DFT results

| Crystal | Space group | Method | Result | experiment |
|---|---|---|---|---|
| Ir6ZrSi4 | P-6m2, no. 187 | r2SCAN | 4d orbital population per Zr atom (occupied states) 2.9; EF-referenced center of mass of the occupied Zr 4d partial DOS -3.29 eV; 5d orbital population per Ir atom (occupied states) 8.1; EF-referenced center of mass of the occupied Ir 5d partial DOS -3.84 eV; 3p orbital population per Si atom (occupied states) 2.8; EF-referenced center of mass of the occupied Si 3p partial DOS -5.37 eV | - |
| Be13Y | Fm-3c, no. 226 | r2SCAN | bulk modulus K 113 GPa | - |
| Ni4MgCu3O12 | Im-3, no. 204 | r2SCAN+U | heat of formation -0.93 eV/atom | - |
| Cu2Se | P4212, no. 90 | r2SCAN | average Bader volume of Cu 14.8 Å³; average Bader volume of Se 27.4 Å³ | - |
| Ru2Ca | Cmcm, no. 63 | r2SCAN | ħω_p 3.62 eV; vF,rms 2.97 ×10⁵ m/s; ρ0 × λ 12.3 ×10⁻¹⁶ Ω m²; lowest plasma frequency ωp 3.25 eV; largest principal plasma frequency 4.02 eV; resistivity scaling figure of merit ρλ for the best axis 10.0 ×10⁻¹⁶ Ω m² | - |
| MgSrBa2 | P4/mmm, no. 123 | r2SCAN | modulus of elasticity in shear 8.2 GPa; elastic modulus 20.0 GPa; Poisson coefficient 0.23; crystal density 3.05 g/cm3; bulk modulus B 12.2 GPa; universal anisotropy index A^U 0.60 | - |
| C14H16CuN2O6 | P21/c | r2SCAN+rVV10 | distance to the convex hull 173 meV atom⁻¹; cohesive energy of the solid 4.90 eV/atom; crystal density 1.76 g/cm3 | - |
| Au4Pt2Ca | I4/mmm, no. 139 | r2SCAN | modulus of elasticity in shear 36.9 GPa; elastic modulus 102 GPa; Poisson coefficient 0.38; crystal density 15.6 g/cm3; bulk modulus B 145 GPa; universal anisotropy index A^U 1.2 | - |
| AlLa2Ca | P4/mmm, no. 123 | r2SCAN | average Bader volume of Ca 29.7 Å³; average Bader volume of La 38.8 Å³; average Bader volume of Al 33.1 Å³ | - |
| La4SiTe3 | P2/c, no. 13 | r2SCAN+rVV10 | heat of formation -1.65 eV/atom | - |
| Ba(OH)Cl·4H2O | P-1, no. 2 | r2SCAN+rVV10 | Cl quadrupolar coupling constant CQ (absolute value) 1.59 MHz; highest Cl NQR frequency 0.820 MHz | - |
| CrSbF4 | Pmn21, no. 31 | r2SCAN+U | electric field gradient Vzz at Cr -1.78 ×10²¹ V/m²; asymmetry parameter η of the Cr EFG tensor 0.37; Cr quadrupolar coupling constant CQ (absolute value) 6.46 MHz; highest Cr NQR frequency 3.30 MHz; electric field gradient Vzz at Sb -78.8 ×10²¹ V/m²; asymmetry parameter η of the Sb EFG tensor 0.36 | - |
| CdS | I4/m, no. 87 | r2SCAN+rVV10 shifted to the HSE06 gap | RI at 589 nm (polarization ⊥ c) 2.28; refractive index at 589 nm for light polarized along c 2.31 | CdS (P63mc): refractive index 2.48 (single crystal, along c); CdS (greenockite, P63mc): refractive index 2.506 (at 589 nm, in the basal plane) |
| BaAuTe2 | I-42d | r2SCAN+rVV10 | 5p orbital population per Te atom (occupied states) 4.8; EF-referenced center of mass of the occupied Te 5p partial DOS -2.61 eV | - |
| Zr2NiGeSi | C2/m | r2SCAN | heat of formation -0.89 eV/atom | - |
| Pt2PrB2C | I4/mmm, no. 139 | r2SCAN | ħω_p 5.18 eV; vF,rms 6.33 ×10⁵ m/s; ρ0 × λ 12.5 ×10⁻¹⁶ Ω m²; lowest plasma frequency ωp 5.04 eV; largest principal plasma frequency 5.44 eV; resistivity scaling figure of merit ρλ for the best axis 10.9 ×10⁻¹⁶ Ω m² | - |